Computed values

compound  case  method  remark  ΔE_ads, reactive, from the gas phase (exothermic < 0) [eV]
H2S on bare Si(111)-(2×2) featuring adatoms and rest atoms  coverage 0.65 per nm², reacted: split into SH (on Si) and H (on Si), 1 S-H bond opened  HSE06-D3//r2SCAN+rVV10  the same calculation in r2SCAN+rVV10 missed its lab check; other products may be lower  -2.42
CF adsorbed on α-cristobalite SiO2(101) with 4.9 × 10¹⁴ single silanols per cm²  coverage 0.61 per nm², reacted: CHOF (with OH from the surface, on Si)  ωB97M-V//r2SCAN+rVV10  the same calculation in r2SCAN+rVV10 missed its lab check; other products may be lower  -1.75
EtOH adsorbed on bare monoclinic HfO2(001)  coverage 0.95 per nm², reacted: split into C2H5O (on Hf) and H (on O), 1 O-H bond opened  r2SCAN+rVV10  the surface is metastable, as it has a lower form; other products may be lower  -2.78